Calculated properties

clean m-WO3(001), ligand transfer O* + SO2Cl2 → O-SO2Cl* + Cl*, which hands Cl to a top W atom (originally bonded to 5 O), 1.08 nm² cell; HSE06-D3(BJ)//r2SCAN+rVV10 (remark: not checked against measurements); E_ads of the reactant prior to reaction (more negative = stronger binding) -0.85 eV; ΔE_rxn (separated reactants → product) -0.83 eV
reaction Rh(C2H4)2(Cp)* → Rh(C2H4)2* + (Cp)* on Rh(111) precovered with 1.9 (Cp) per nm², 1.57 nm² cell; r2SCAN+rVV10//rev-vdW-DF2 (remark: the same calculation in rev-vdW-DF2 missed its lab check on clean surfaces' barriers; the energy of spin polarization is rev-vdW-DF2's; any barrier to entering the layer is left out; only an estimate, as no saddle converged; the slab's lower magnetic state isn't used); TS energy vs. gas-phase reactant -0.42 eV